Calculated properties

[r2SCAN+rVV10] amorphous Si2N2O with 1.7 NH2, 3.4 OH and 3.4 NH per nm², etch step (*O)2Si(OH)2 + H2O(g) → (*O)Si(OH)3 + *OH (H2O breaking the Si-O back bond, with a neighbouring group of the surface as the proton's relay; once the site has reacted with 1 H2O), at the Si that starts bonded to O at 1.60, O at 1.63, O at 1.63 and O at 1.63 Å, whose 1.63 Å bond breaks, 1.18 nm² cell (remark: one patch of a glass that a learned potential made; one site of one small amorphous model; the surface is metastable, as it has a lower form): calculated energy gap E_g of the thin slab with its surface states prior to the reaction = 4.48 eV
[harmonic transition-state theory on optB88-vdW//rev-vdW-DF2] reaction Co(iPr-amd)2* + H* → Co(iPr-amd)* + HiPr-amd* on Co/Si-terminated CoSi2(110), HiPr-amd: N,N'-diisopropylacetamidine, iPr-amd: N,N'-diisopropylacetamidinate (remark: the same calculation in rev-vdW-DF2 missed its lab check on barriers; the saddle is only one stage's, and another may be higher; the barrier may be far too high, as the path may not begin at the reactant's lowest pose; DFT didn't follow the whole path): log10 of the forward rate constant in s⁻¹ at 200 °C, per site at unit coverages = 6.8, log10 of the forward rate constant in s⁻¹ at 300 °C, per site at unit coverages = 7.9, log10 of the forward rate constant in s⁻¹ at 400 °C, per site at unit coverages = 8.6, log10 of the reverse rate constant in s⁻¹ at 300 °C, per site at unit coverages = -16.2
[rev-vdW-DF2//r2SCAN+rVV10] m-HfO2(-111) fluorinated to 18.3 F per nm², ligand transfer F* + SiCl(CH3)3 → Cl* + SiF(CH3)3, which hands Cl to a top Hf atom (originally bonded to 5 F and 3 O), simulation cell with a 1.31 nm² cross-section parallel to the surface (remark: not checked against measurements; the starting site has a lower form; the surface is metastable, as it has a lower form): binding energy of the reactant on the surface before reaction (negative if bound) = -0.48 eV, reaction energy from the separated reactants to the separated products, in the surface's lowest form found = 0.05 eV
[r2SCAN+rVV10] clean Ru(0001) surface, band of the bend of CH bonded to two C and Ru (mixed with the C-C stretch of CH bonded to two C and Ru; the 2nd highest in wavenumber of 7 such; 2 modes per cell) at the reacting site after the step RuCp2 → Ru(C5H5)* + C5H5*, cell covering 1.0 square nanometres (remark: the product may have lower forms): share of the assigned vibration in the band = 51 %
[PBEsol on rescaled r2SCAN geometries] trigonal niobium subnitride in No. 162, fluorine trapped by the niobium vacancy, F coordinated by 3 Nb and 3 N (remark: not checked against measurements): binding energy E_b between the vacancy and the F interstitial (zero-point vibrations omitted, positive if binding is favourable) = 2.53 eV, trapping energy of interstitial fluorine at the vacancy (positive if trapping is favourable, including r2SCAN zero-point energy) = 2.55 eV
[a mean-field microkinetic model on optB88-vdW//rev-vdW-DF2 (worse than guessing on published processes)] thermal atomic layer deposition of molybdenum on molybdenum (111) by alternating exposures to first Mo((CH3)3CN)2(N(CH3)2)2 and then N2H4, doses: 10 Pa for 2 s then 100 Pa for 10 s, with 5 s purges (remark: this model missed its lab check; the model has no sink for the precursor's carbon, so any that stays limits growth; saturation is unsure, as dense layers rebuild the surface; no growth of Mo, with solid MoN favoured; that may be false, as this functional puts deposition too far uphill): net Mo loading per cycle at T = 100 °C = 0.00 atoms/nm²
[DFT (r2SCAN)] amorphous In-Zn mixed oxide with a molar In-to-Zn ratio of 5:1, O atom (bonded to 4 In; 3.49 Å from the defect) at an O vacancy (charge 0; the missing O was bonded to 3 In; nearest metals In at 2.3 Å, In at 2.3 Å, In at 2.4 Å, In at 2.8 Å and In at 3.2 Å) (remark: such values missed their lab check; a learned potential made the glass): ¹⁷O NMR quadrupolar coupling parameter C_Q = 1.72 MHz, electric field gradient asymmetry parameter = 0.80
[harmonic transition-state theory on r2SCAN+rVV10//rev-vdW-DF2] the reaction Rh(EtCp)(chd)* → Rh(EtCp)* + chd* on Rh(211) precovered with 7.9 O per nm², 1.78 nm² cell, chd: 1,3-cyclohexadiene (remark: the same calculation in rev-vdW-DF2 missed its lab check on clean surfaces' barriers; the layer rearranges into a higher form than its reference, and a lower one may exist; the slab's lower magnetic state isn't used; may be too fast, as any rise to the separated fragments isn't counted): log10 of the reactive sticking probability at 300 °C, assuming no blocking by the layer = 0.0
[r2SCAN+rVV10] amorphous SiO2 with 4.1 OH per nm², band of the Si-O stretch of OH bonded to Si (mixed with the bend of OH bonded to Si; motion of the slab's own bonds; the 2nd highest in wavenumber of 3 such; one mode per cell) at the reacting site after the step O-H* + SiMe3Cl → O-SiMe3* + HCl, 1.5 nm² cell (remark: such values missed their lab check in r2SCAN+rVV10; one small patch, and a learned potential made the glass; the product may have lower forms): harmonic frequency = 993 cm-1
[DFT (r2SCAN)] amorphous TiSi2O6 with one added Rh atom, 0 charge state, average over supercells (remark: not checked against measurements; a learned potential made the glass): diffusion barrier for 10 Å of travel starting at the global-minimum site = 1.06 eV
[DFT (r2SCAN)] amorphous Ga-Zn mixed oxide with a molar Ga-to-Zn ratio of 2:1, O atom (bonded to 3 Ga; 2.60 Å from the defect) at interstitial H (charge -1; as H on metal; nearest metals Ga at 1.6 Å, Ga at 2.5 Å, Zn at 2.6 Å, Ga at 2.9 Å and Ga at 3.1 Å) (remark: such values missed their lab check; a learned potential made the glass; usually not the lowest form at this charge): ¹⁷O NMR quadrupolar coupling parameter C_Q = 4.49 MHz, electric field gradient asymmetry parameter = 0.21
[PBEsol on r2SCAN+rVV10 geometries] (0001)-oriented wurtzite Al0.86B0.14N between short-circuited (110)-oriented WSi2 electrodes, 8 cation planes thick, ordered alloy with zigzag chains of the rarer cation, tetragonal WSi2 strained to fit the film, single domain (remark: the same calculation in r2SCAN+rVV10 missed its lab check; an interface reacted; includes any change in the interface's bonding): electron barrier change ΔΦ_n upon polarization switching (away from the electrode minus toward it) = 0.45 eV
[PBEsol on HSE06 geometries] HfZrO4 in Pc, Mn on Hf's site, polar orthorhombic phase, Hf and Zr in alternate (001) planes, charge +1, spin 2, about C1 symmetry, nucleus: O with 1 Mn at 1.90 Å, 1 Hf at 2.10 Å and 1 Zr at 2.26 Å, 1.9 Å from the atom with the most spin (remark: a state with opposed spins is lower; the ground state is unsure): ¹⁷O Fermi contact term = -4.14 MHz, uniaxial hyperfine constant b of the oxygen-17 nucleus (A∥ = a + 2b) = -10.2 MHz, oxygen-17 quadrupole coupling constant (QCC) = -3.07 MHz, spin-up minus spin-down electron count in the atom's Voronoi cell = 0.249 electrons
[hybrid DFT (HSE06)] 4H-carborundum, C interstitial paired with F at an interstitial site (C_i–F_i), lowest-energy structure taken separately for each charge (remark: not checked against measurements): formation enthalpy change ΔH_f of the defect (q = -3, E_F = E_VBM) at -1.5% hydrostatic volumetric strain = 446 meV, formation enthalpy change ΔH_f of the defect (q = -3, E_F = E_VBM) at +1.5% hydrostatic volumetric strain = -439 meV, strain-induced shift in formation energy under -2% in-plane biaxial strain on (001), q = -3, E_F = E_VBM = 907 meV, strain-induced shift in formation energy under +2% in-plane biaxial strain on (001), q = -3, E_F = E_VBM = -1459 meV, change in defect formation energy at -1% strain under uniaxial stress along [100] for charge state -3, most favorable orientation, Fermi level at the VBM = -146 meV, change in defect formation energy at +1% strain under uniaxial stress along [100] for charge state -3, most favorable orientation, Fermi level at the VBM = -431 meV
[PBEsol on r2SCAN geometries] amorphous HfAl2O5 with one added K atom, charge state q = +1, electron chemical potential at midgap, average over the cells' most stable sites (remark: not checked against measurements; a learned potential made the glass; the glass settled further in some cells): insertion energy relative to bulk K = -1.19 eV, solution energy relative to a free potassium atom = -2.12 eV
[RPBE on r2SCAN+rVV10 geometries] shorted FeCAP made of (001)-oriented Pca21 HfO2 and Re(0001) electrodes, 8 cation layers, hexagonal close-packed Re strained into lattice match with the film, sharp-interface monodomain model, P relative to Fm-3m fluorite (remark: not checked against measurements; the electrode is strained by up to 5.3%): out-of-plane electric field in the film (negative when opposite to the polarization) = 7.3 MV/cm
[r2SCAN on HSE06 geometries] ZrSiO4 in I41/amd, Al on Si's site next to interstitial H, charge +1, spin 1/2, about C1 symmetry, nucleus: Zr with 8 O at 2.06 to 2.32 Å, 2.23 Å from the atom with the most spin (remark: the isotropic part is numerically unsure by about 3 MHz; the isotropic part lacks core polarization; in a test radical the isotropic part was over 25% off the all-electron value): ⁹¹Zr isotropic hyperfine coupling constant = 6.94 MHz
[optB88-vdW//rev-vdW-DF2] reaction 68/5 Ti5Si3(s) + Ti(C6H6)2(g) → 51/5 Ti5Si4(s) + 6 TiH2(s) + 12 TiC(s) (remark: this method missed its lab check, putting depositions too far uphill): ZPE-uncorrected reaction energy (electronic energies only) = -22.56 eV, ΔG at 200 °C with each gas at 1 bar = -21.52 eV, ΔG at 300 °C with each gas at 1 bar = -21.08 eV, ΔG at 400 °C with each gas at 1 bar = -20.62 eV
[HISS] V_O–H complex near the a-ZrO2/a-Al2O3 interface, in the amorphous Al2O3, 0.1 Å away from interface 1 (remark: one site in one model; the passivant doesn't stay bonded at the defect; the defect moves or rebonds away from this site; includes a wider rearrangement of the stack; the same calculation in HSE06 missed its lab check): +3/+1 trap level above the valence band edge of amorphous ZrO2 = 4.26 eV
[hybrid DFT (HSE06)] a Si dangling bond (backed by one Ge, one O and one Si) with added Cl near the interface of HfO2/SiO2 on Si0.5Ge0.5(001) strained to Si, 0.4 Å into the Si0.5Ge0.5 from interface 4, the lower (001) face of Si0.5Ge0.5 against SiO2 (remark: one site in one model): net spin magnetic moment in charge state 0 = 0.00 μB, d(Cl–Si), shortest bond of the Cl atom, q = 0 = 2.060 Å, atomic charge of Cl in the intrinsic atomic orbital basis, charge state 0 = -0.29 e
[optB88-vdW//rev-vdW-DF2] atomic Cl adsorbed on Si-terminated MnP-type RhSi(011) (axes b < a < c) precovered with 4.4 CH2CHCH2 per nm², 1.58 nm² of surface per periodic cell (remark: the same calculation in rev-vdW-DF2 missed its lab check on clean surfaces; the layer rearranges into a higher form than its reference, and a lower one may exist): ΔE_ads (negative for stable adsorption) = -2.92 eV, E_ads − E_ads(clean surface), positive if weaker = 0.72 eV
[RPBE on r2SCAN geometries] cubic nickel disilicide in No. 225, vacancy-mediated migration of Ti, at a Ni lattice site with a paired Ni vacancy, rich limits bounded by the pure elements or by spontaneously forming vacancies, no competing compounds included (remark: the same calculation in r2SCAN missed its lab check; an upper bound; diffusion in real samples may be far faster): Ni-rich activation energy for diffusion via equilibrium vacancies = 3.37 eV, Si-rich activation energy for diffusion via equilibrium vacancies = 2.43 eV
[r2SCAN+rVV10//rev-vdW-DF2] surface step Al(CH3)3(ads) → Al(CH3)2(ads) + CH3(ads) on Al/Sc-terminated Al3Sc(111) with a preadsorbed I coverage of 5.2 nm⁻², 1.16 nm² of surface per periodic cell (remark: this method puts whole depositions too far uphill; the layer rearranges into a higher form than its reference, and a lower one may exist): reaction energy for separately adsorbed reactants and products = -0.28 eV
[DD-r2SCAN + one-dimensional multiphonon theory with HSE06 coupling] β-gallia in No. 12, Al atom occupying a Ga lattice site paired with an O monovacancy (AlGa–VO), O site: 3-fold Ga coordination, mean distance 1.91 Å, Ga site: 6-fold O coordination, mean distance 2.00 Å, net moment 1 μB (q = +1) and 0 μB (q = 0), metastable geometry for q = 0 (remark: one charge is never the lowest (negative U); the pair isn't bound at some charges; one vibration describes it poorly; the host also self-traps holes; such values missed their lab check badly, and real capture can be far faster): direct multiphonon-emission cross section for valence-band hole capture at 300 K, q = 0 = 1.1e-20 cm²